Computed values

Compound & System & Method & Result \\
\hline
third intermediate in the aqueous cleavage of the Si-N bond of Si(NHSiH3)2(OH)-NHSiH3 (a cluster model of silicon nitride) by water (helped by ethylenediamine) & 3 further explicit waters, etchant at 1 mol/L, associative path; at this point: adduct & B3LYP-D4/C-PCM & distance between the central Si and the leaving N 2.136 Å \\
the first intermediate in the aqueous cleavage of the Si-N bond of SiF3-NHSi(OH)3 (a cluster model of silicon nitride) by HF with H3O⁺ & 3 further explicit waters, etchant at 1 mol/L, its parts already together, associative path; at this point: adduct & B3LYP-D4/C-PCM & distance between the central Si and the leaving N 1.719 Å \\
the first intermediate in the aqueous cleavage of the Si-N bond of Si(OH)3-NHSiH3 (a cluster model of silicon nitride) by water (helped by H3PO4) & 3 further explicit waters, etchant at 1 mol/L, associative path; at this point: adduct & B3LYP-D4/C-PCM & distance between the central Si and the leaving N 1.956 Å \\
transition state of the gas-phase reaction HN(CH3)2 + Si(NH2)(OSiH3)3 → NH3 + Si(OSiH3)3(N(CH3)2) & singlet path; second reactant: a molecular model of an amino group on oxide; surface modeled: silicon oxynitride & ωB97X-D3(BJ) & length of the forming Si–N bond 1.87 Å; MBO(Si···N) for the bond being formed 0.81 \\
second transition state (TS2) in the mechanism by which HF cleaves the Si–N bond of Si(NH2)3-N(CH3)2 (a cluster representing SiCN) in water & 3 further explicit waters, etchant at 1 mol/L, associative path; at this point: Si-N breaks & B3LYP-D4/C-PCM & distance between the central Si and the leaving N 3.378 Å; imaginary-mode frequency ν_i (magnitude) 64 cm^-1 \\
sixth transition state in the aqueous cleavage of the Si-N bond of Si(NHSiH3)F2-NHSiH3 (a cluster model of silicon nitride) by water (helped by H3PO4) & 3 further explicit waters, etchant at 1 mol/L, associative path; at this point: Si-O breaks and 3 H transfers & B3LYP-D4/C-PCM & distance between the central Si and the leaving N 1.911 Å; imaginary-mode frequency ν_i (magnitude) 46 cm^-1 \\
first intermediate in the aqueous cleavage of the Si-N bond of Si(OH)2-NH in the ring Si(OH)2NH(SiH2NH)3 (a cluster model of silicon nitride) by HF & 3 further explicit waters, etchant at 1 mol/L, associative path; at this point: adduct & B3LYP-D4/C-PCM & distance between the central Si and the leaving N 1.749 Å; Si–F distance to the incoming group 1.712 Å; new bond–leaving group bond angle 92 deg \\
the sixth intermediate in the aqueous cleavage of the Si-N bond of Si(NH2)2F-NHSiH3 (a cluster model of silicon nitride) by water (helped by NH4⁺) & 3 further explicit waters, etchant at 1 mol/L, associative path; at this point: adduct & B3LYP-D4/C-PCM & distance between the central Si and the leaving N 1.967 Å \\
sixth transition state in the aqueous cleavage of the Si-N bond of Si(NH2)3-N(SiH3)2 (a cluster model of silicon nitride) by H3PO4 & 3 further explicit waters, etchant at 1 mol/L, associative path; at this point: Si-N breaks & B3LYP-D4/C-PCM & distance between the central Si and the leaving N 2.592 Å; imaginary-mode frequency ν_i (magnitude) 120 cm^-1 \\
first transition state of the Si-N bond-breaking wet-etch reaction between aqueous NH3 and Si(OH)3-N(SiH3)2 (SiN_x cluster model) & 3 further explicit waters, etchant at 1 mol/L, associative path; at this point: Si-N forms & B3LYP-D4/C-PCM & distance between the central Si and the leaving N 1.924 Å; imaginary-mode frequency ν_i (magnitude) 99 cm^-1; length of the forming Si–N bond 2.721 Å; angle between the forming bond and the leaving-group bond 173 deg \\
first intermediate on the Si–N cleavage pathway for OH⁻ attack on the SiN_x model cluster Si(NH2)F2-N(SiH3)2 in water & 3 further explicit waters, etchant at 1 mol/L, associative path; at this point: adduct & B3LYP-D4/C-PCM & distance between the central Si and the leaving N 1.760 Å; Si–O distance to the incoming group 1.695 Å; new bond–leaving group bond angle 118 deg \\
intermediate 2 of the aqueous Si(NHSiH3)2(OH)-NHSiH3 + HF2⁻ reaction (silicon nitride cluster model, Si–N cleavage) & 3 further explicit waters, etchant at 1 mol/L, associative path; at this point: adduct & B3LYP-D4/C-PCM & distance between the central Si and the leaving N 1.998 Å; Si–F distance to the incoming group 1.736 Å; new bond–leaving group bond angle 176 deg \\
fifth transition state in the aqueous cleavage of the Si-N bond of Si(NH2)3-NHSiH3 (a cluster model of silicon nitride) by H2SO4 & 3 further explicit waters, etchant at 1 mol/L, its parts already together, associative path; at this point: H transfer & B3LYP-D4/C-PCM & distance between the central Si and the leaving N 1.888 Å; imaginary-mode frequency ν_i (magnitude) 699 cm^-1 \\
the first transition state in the aqueous cleavage of the Si-N bond of Si(NH2)3-N(CH3)2 (a cluster model of SiCN) by F⁻ & 3 further explicit waters, etchant at 1 mol/L, associative path; at this point: Si-F forms & B3LYP-D4/C-PCM & distance between the central Si and the leaving N 1.789 Å; imaginary-mode frequency ν_i (magnitude) 140 cm^-1; length of the forming Si–F bond 2.383 Å; angle between the forming bond and the leaving-group bond 179 deg \\
the first intermediate in the aqueous cleavage of the Si-N bond of Si(OH)2F-NHSiH3 (a cluster model of silicon nitride) by HF2⁻ & 3 further explicit waters, etchant at 1 mol/L, associative path; at this point: adduct & B3LYP-D4/C-PCM & distance between the central Si and the leaving N 1.728 Å \\
the fourth intermediate in the aqueous cleavage of the Si-N bond of Si(NHSiH3)F2-NHSiH3 (a cluster model of silicon nitride) by HF2⁻ & 3 further explicit waters, etchant at 1 mol/L, associative path; at this point: adduct & B3LYP-D4/C-PCM & distance between the central Si and the leaving N 1.990 Å \\
INT2 for Si–N bond cleavage in Si(NH2)3-N(CH3)2 (SiCN cluster model) by aqueous OH⁻ & 3 further explicit waters, etchant at 1 mol/L, associative path; at this point: adduct & B3LYP-D4/C-PCM & distance between the central Si and the leaving N 2.170 Å; Si–O distance to the incoming group 1.755 Å; new bond–leaving group bond angle 178 deg \\
the second transition state in the aqueous cleavage of the Si-N bond of Si(SiH3)(NH2)2-NHSiH3 (a cluster model of silicon-rich nitride) by H3PO4 & 3 further explicit waters, etchant at 1 mol/L, associative path; at this point: 2 H transfers & B3LYP-D4/C-PCM & distance between the central Si and the leaving N 1.731 Å; imaginary-mode frequency ν_i (magnitude) 552 cm^-1 \\
the first intermediate in the aqueous cleavage of the Si-N bond of SiF-NH at a corner of the cage Si4(NH)6, whose other corners bear H (a cluster model of silicon nitride) by HF & 3 further explicit waters, etchant at 1 mol/L, associative path; at this point: adduct & B3LYP-D4/C-PCM & distance between the central Si and the leaving N 1.748 Å \\
fifth intermediate in the aqueous cleavage of the Si-N bond of Si(NHSiH3)2F-NHSiH3 (a cluster model of silicon nitride) by water (helped by H2SO4) & 3 further explicit waters, etchant at 1 mol/L, its parts already together, associative path; at this point: adduct & B3LYP-D4/C-PCM & distance between the central Si and the leaving N 1.776 Å \\
second transition state of the Si-N bond-breaking wet-etch reaction between aqueous HF and SiF3-NH2 (SiN_x cluster model) & 3 further explicit waters, etchant at 1 mol/L, associative path; at this point: H transfer & B3LYP-D4/C-PCM & distance between the central Si and the leaving N 1.766 Å; imaginary-mode frequency ν_i (magnitude) 400 cm^-1 \\
the fourth transition state in the aqueous cleavage of the Si-N bond of Si(NH2)2F-NHSiH3 (a cluster model of silicon nitride) by acid hydrolysis with H3O⁺ & 1 further explicit water, etchant at 1 mol/L, associative path; at this point: Si-N breaks & B3LYP-D4/C-PCM & distance between the central Si and the leaving N 3.083 Å; imaginary-mode frequency ν_i (magnitude) 110 cm^-1 \\
the third transition state in the aqueous cleavage of the Si-N bond of Si(NH2)2(OH)-NHSiH3 (a cluster model of silicon nitride) by water (helped by H2SO4) & 3 further explicit waters, etchant at 1 mol/L, its parts already together, associative path; at this point: H transfer & B3LYP-D4/C-PCM & distance between the central Si and the leaving N 1.807 Å; imaginary-mode frequency ν_i (magnitude) 985 cm^-1 \\
the third transition state in the aqueous cleavage of the Si-N bond of Si(NH2)2F-NHSiH3 (a cluster model of silicon nitride) by acid hydrolysis with H3O⁺ & 2 further explicit waters, etchant at 1 mol/L, associative path; at this point: Si-O forms & B3LYP-D4/C-PCM & distance between the central Si and the leaving N 1.717 Å; imaginary-mode frequency ν_i (magnitude) 79 cm^-1; length of the forming Si–O bond 2.958 Å; angle between the forming bond and the leaving-group bond 177 deg \\